r2SCAN+rVV10 gives AgTlPSe$_3$ [P2$_1$/c, No. 14] a mean Bader charge (Tl) of 0.59 e, a mean Bader charge (Ag) of 0.32 e, a mean Bader charge (P) of 0.41 e and a mean Bader charge (Se) of -0.44 e. r²SCAN predicts that bcc hafnium has a mean Bader charge (Hf) of 0.00 e. r²SCAN predicts that BePt$_4$Pa$_2$Si$_3$ [P$\bar{4}$m2, No. 115] has a mean Bader charge (Pa) of 1.89 e, a mean Bader charge (Pt) of -2.02 e, a mean Bader charge (Be) of 1.46 e and a mean Bader charge (Si) of 0.95 e. r2SCAN+rVV10 predicts that KGaCl$_4$ (potassium tetrachlorogallate) [Pnma, No. 62] has a mean Bader charge (K) of 0.89 e, a mean Bader charge (Ga) of 1.66 e and a mean Bader charge (Cl) of -0.64 e. r²SCAN gives In$_2$Mg$_5$Sr [Immm, No. 71] a mean Bader charge (Sr) of 1.36 e, a mean Bader charge (Mg) of 1.02 e and a mean Bader charge (In) of -3.24 e. r²SCAN gives AgCs$_5$O [C2/c, No. 15] a mean Bader charge (Cs) of 0.49 e, a mean Bader charge (Ag) of -0.96 e and a mean Bader charge (O) of -1.47 e. r²SCAN predicts that Pt9Cu2In [P4/mmm] has a mean Bader charge (Pt) of -0.24 e, a mean Bader charge (Cu) of 0.51 e and a mean Bader charge (In) of 1.17 e. r²SCAN gives Ti2V2Ga [C2/m] a mean Bader charge (Ti) of 0.84 e, a mean Bader charge (V) of -0.23 e and a mean Bader charge (Ga) of -1.20 e.